First-principles data

Q: What does r²SCAN+rVV10 give for polar o-Hf0.5Zr0.5O2 with 12.5% of the cations replaced by Gd and 3.12% of the O sites left vacant as compensation (on a (001) polar-phase template at +2% epitaxial strain, in its own energetically favored orientation, one Hf14Zr14Gd4O62 quasirandom configuration)?
A: The average Bader charge of Gd is 2.21 e, the average Bader charge of Hf is 2.72 e, the average Bader charge of Zr is 2.68 e and the average Bader charge of O is -1.36 e.

Q: What does r²SCAN+rVV10 give for antipolar orthorhombic Pbca Hf0.75Zr0.25O2 with a gadolinium cation fraction of 12.5% and a compensating oxygen-vacancy concentration of 3.12% of O sites (stress-free, Hf21Zr7Gd4O62 SQS supercell, one configuration)?
A: The average Bader charge of Gd is 2.21 e, the average Bader charge of Hf is 2.72 e, the average Bader charge of Zr is 2.68 e and the average Bader charge of O is -1.37 e.